DFT results

ZnCo2O4 (space group I41/amd), Cd substitutional on Co (CdCo), on 1 of 8 sublattice sites | DFT-HSE06 (remark: doubtful: it includes the strain energy of another functional's geometry) | substitution energy E_sub 4.32 eV
SrTcO3 (space group C2/m), Ga substituting for Tc, 1 in 6 | DFT-r2SCAN | substitution energy E_sub 1.78 eV
ScTi2Ru3 (space group P4/mmm), Pt substituting for Ru (next to 6 Ru and 8 Ti), 1 in 12 | DFT-HSE06 | substitution energy E_sub -0.75 eV
CdPtRh2O6 (space group Cmmm), S substituting for O (2-fold site), 1 in 24 | DFT-PBEsol | substitution energy E_sub 1.70 eV